Computed values

- stannite Cu$_{2}$ZnSiTe$_{4}$ (I$\bar{4}$2m, no. 121): r²SCAN and r²SCAN+rVV10 highest longitudinal-optic (LO) polar mode frequency 358 cm^-1
- WMoO4 (Cmmm): PBEsol+U highest longitudinal-optic (LO) polar mode frequency 725 cm^-1
- coulsellite (Na$_{3}$CaMg$_{3}$AlF$_{14}$): r²SCAN highest longitudinal-optic (LO) polar mode frequency 669 cm^-1
- BaTi5O11 (P21/c): r²SCAN highest longitudinal-optic (LO) polar mode frequency 866 cm^-1
- cryolite-type sodium hexafluoromanganate(III): r²SCAN+U and HSE06 highest longitudinal-optic (LO) polar mode frequency 640 cm^-1
- LiAsF6·3H2O (P63mc): r²SCAN and r²SCAN+rVV10 highest longitudinal-optic (LO) polar mode frequency 3809 cm^-1
- InSnMoO$_{6}$ (P4$_{2}$nm, no. 102): r²SCAN+U and HSE06 highest longitudinal-optic (LO) polar mode frequency 770 cm^-1
- Y$_{2}$GeMoO$_{8}$ (I$\bar{4}$, no. 82): r²SCAN highest longitudinal-optic (LO) polar mode frequency 885 cm^-1
- Sr$_{3}$Sc$_{4}$O$_{9}$ (R3, no. 146): r²SCAN highest longitudinal-optic (LO) polar mode frequency 732 cm^-1
- CuAuSe$_{2}$S$_{2}$ (P2$_{1}$/m, no. 11): r²SCAN highest longitudinal-optic (LO) polar mode frequency 339 cm^-1
- NaLi$_{2}$BP$_{2}$O$_{8}$ (P$\bar{1}$, no. 2): r²SCAN highest longitudinal-optic (LO) polar mode frequency 1286 cm^-1
- potassium metaarsenate (P$\bar{1}$, no. 2): r²SCAN highest longitudinal-optic (LO) polar mode frequency 992 cm^-1